Task: estimate the r²SCAN result for a neutral zinc monovacancy in B₂BaF₂O₆Zn₃ (space group P-3, no. 147) (2d (1/3, 2/3, z) with z = 0.29, Zn-rich chemical potentials).
Answer: defect formation energy without geometry optimisation 6.75 eV and net moment change 2 Bohr magnetons